DFT results

| Formula | Space group | Case | Method | Remark | Result |
|---|---|---|---|---|---|
| Al(CH₃)₂I* on Al-terminated Al₃Ta(110) | - | - | rev-vdW-DF2 | this method missed its lab check on binding energies; some starts fell apart, so it may be short-lived | harmonic free energy of adsorption at 10 Pa (200 °C) -0.20 eV; harmonic free energy of adsorption at 10 Pa (300 °C) 0.08 eV; harmonic free energy of adsorption at 10 Pa (400 °C) 0.36 eV |
| amorphous Si₃N₄ surface with 4.3 NH₂ nm⁻² and 4.3 NH nm⁻² | - | reaction N-H* + Hf(NMe2)4 → N-Hf(NMe2)3* + HNMe2 (Hf(NMe2)4 = tetrakis(dimethylamido)hafnium) at a full inhibitor layer of pivalic acid (bound by tBuCOOH + NH2* → C5H9O2* + NH3; 3.4 per nm²), less one molecule per cell,, 1.16 nm² slab cell, gas phase at 10 Pa | transition-state theory on r²SCAN+rVV10 | not checked against measurements; its edge-sharing tetrahedra may be unusually reactive; one patch of a glass that a learned potential made; the slab has a lower form; with estimated vibrations | log10 of the net rate per site in s⁻¹, ignoring competing reactions (150 °C) -27.6; log10 of the net rate per site in s⁻¹, ignoring competing reactions (250 °C) -23.6; log10 of the net rate per site in s⁻¹, ignoring competing reactions (350 °C) -20.9 |
| decomposition of adsorbed CH₃CH₂CH₂CH₂ to adsorbed CH₃CH₂CH₂CH and adsorbed H on the silicon-terminated (10-11) face of hexagonal MoSi₂ | - | - | optB88-vdW//rev-vdW-DF2 | not checked against measurements | reaction energy (each species adsorbed separately) -0.03 eV |
| 4H-carborundum | No. 186 | O_C–Hᵢ, 4H polytype, charge 0, spin 1/2, on the quasi-cubic site of C, about C1 symmetry, nucleus: Si with 4 C at 1.86 to 1.89 Å, 2.93 Å from the atom with the most spin | DD-PBE0 on HSE06 geometries | this charge is never the stable one | net spin on the atom (in its Voronoi cell) 0.029 electrons |
| the gas-phase ligand exchange IrCp(CO)2 + AlCl3 → IrCl(CO)2 + AlCpCl2 | - | - | ωB97M-V//ωB97X-D3(BJ) | not checked against measurements | reaction enthalpy at 298 K 155.7 kJ/mol; Gibbs energy of reaction at 100 °C and 1 bar 142.6 kJ/mol; Gibbs energy of reaction at 200 °C and 1 bar 139.3 kJ/mol; Gibbs energy of reaction at 300 °C and 1 bar 136.0 kJ/mol; Gibbs energy of reaction at 400 °C and 1 bar 132.8 kJ/mol |
| (001)-oriented SnF₄ surface | - | reaction Sn(OCH3)* + 3 F* → Sn vacancy + SnF3(OCH3)(g) at a top Sn atom (originally bonded to 6 F), surface unit cell of 1.65 nm² | RPBE//r²SCAN+rVV10 | not checked against measurements | desorption energy of the etch product 1.45 eV |
| indium gallium zinc oxide | No. 10 | Li_Zn–V_O, Ga and Zn ordered in rows, charge -1, on the O site with 1 Zn at 1.98 Å and 3 In at 2.15 to 2.17 Å, atom: O with 2 Ga at 1.86 to 2.10 Å, 1 Li at 1.92 Å and 1 Zn at 1.95 Å, 1.9 Å from the defect | PBEsol ΔSCF on r²SCAN geometries | such values missed their lab check | core-level O 1s binding-energy shift (relative to the same site in the perfect crystal) -0.67 eV; core-level O 1s binding-energy shift (relative to the mean over O's sites in the perfect crystal) -0.57 eV |
| Ti(NH)F* → Ti(NH)* + F* on N/Ti-terminated TiN(100) | - | - | harmonic transition-state theory on optB88-vdW//rev-vdW-DF2 | the same calculation in rev-vdW-DF2 missed its lab check on barriers | log10 of the forward rate constant in s⁻¹ (200 °C) -8.7; log10 of the forward rate constant in s⁻¹ (300 °C) -4.9; log10 of the forward rate constant in s⁻¹ (400 °C) -2.2; log10 of the backward rate constant in s⁻¹ (300 °C, per site at unit coverages) 6.6 |
| a-InGaZnO (In:Ga:Zn = 4:2:3) | - | O atom (bonded to 3 In and 1 Zn; 3.04 Å from the defect) at an O vacancy holding one H (charge -1; as H on metal; the missing O was bonded to 2 In and 1 Ga; nearest metals Ga at 1.7 Å, In at 2.1 Å, Zn at 2.7 Å, In at 3.4 Å and Zn at 3.5 Å) | r2SCAN | such values missed their lab check; a learned potential made the glass; it may ionize in a larger cell; metals trap two of the electrons, and in HSE06 such forms are almost never as stable as charge +1; includes a lasting rearrangement of the glass; the sign means little, as η is near 1 | quadrupole coupling C_Q of ¹⁷O -2.39 MHz; field-gradient asymmetry η 0.95 |
| an isolated pair of neutral Mg and Cs atoms | - | lowest electronic state found, relative to the separate atoms | scalar-relativistic MP2 | not checked against measurements | interaction energy (0.2 Å apart) 11420.1 eV; interaction energy (0.25 Å apart) 7052.9 eV; interaction energy (0.3 Å apart) 4702.0 eV; interaction energy (0.35 Å apart) 3262.4 eV; interaction energy (0.4 Å apart) 2305.4 eV; interaction energy (0.45 Å apart) 1673.6 eV |
| gas-phase reaction MoO2F → MoO2 + F | - | - | PBE0-D3(BJ) | - | reaction enthalpy at 298 K 557.6 kJ/mol; reaction entropy at 298 K and 1 bar 126 J/(mol K) |
| short-circuited Pt/BaTiO₃/Pt heterostructure (tetragonal P4mm film, all layers (001)-oriented) | - | 13 cation planes thick, ending in BaO, fcc Pt strained to fit the film, abrupt single-domain model, planes counted from the interface that the polarization points away from | r²SCAN+rVV10 | not checked against measurements | density of states at the Fermi level in cation plane 7 7.9e-07 per eV per cation; density of states at the Fermi level in cation plane 8 3.8e-05 per eV per cation; density of states at the Fermi level in cation plane 9 1.5e-06 per eV per cation; density of states at the Fermi level in cation plane 10 0.00039 per eV per cation; density of states at the Fermi level in cation plane 11 0.00013 per eV per cation; density of states at the Fermi level in cation plane 12 0.0065 per eV per cation |